Computed values

Formula  Symmetry  Case  Functional  Remark  CBM effective mass [m₀]
scandium aluminate  I4/mcm, #140  -  DFT-PBE  -  1.24
ordered YGa0.5Al1.5N3  Cm, #8  -  DFT (LDA)  -  0.26
tantalum vanadium oxide (Ta3VO10)  Pm, #6  under biaxial strain of -1% in the (001) plane  DFT-PBE  -  2.65
ordered CsGeCl1.5Br1.5  Cm, #8  -  DFT (LDA)  doubtful: the gap is so narrow that the bands may be inverted  0.08
lead calcium zirconium oxide (PbCaZr2O6)  Cmmm, #65  -  DFT-PBE  -  0.67
ordered In0.5Al0.5Y2N3  P3m1, #156  -  DFT-PBEsol  -  0.29
LaAlSi2O7  C2  -  revPBE  -  0.52
InAlO3  P63/mmc  -  DFT-PBEsol  -  0.27
indium scandium oxide (InSc3O6)  Pm, #6  external pressure of 8 GPa  rev-vdW-DF2  -  0.55
KH2PO3S  Cm, #8  -  DFT (LDA)  -  0.44
germanium monosulfide  -  two-dimensional crystal  MS2  -  0.35
yttrium scandium indium nitride (YSc2In2N5)  Cm, #8  (001)-plane biaxial strain: +2%, cell clamped out of plane  r²SCAN+rVV10  -  0.49
ordered Ge0.5Sn0.5I2  -  two-dimensional crystal, biaxial in-plane strain ε = +0.75%  PBEsol+D3  -  0.26
lanthanum bismuth aluminum oxide (LaBiAl2O6)  R32, #155  -  DFT-PBEsol  -  0.32
AlNbO4  P-4m2  at 20 GPa  GLLB-SC  doubtful  1.05
Cs3ZnCl5  I4/mcm  +0.5% uniaxial strain along [100]  DFT-PBE  -  0.42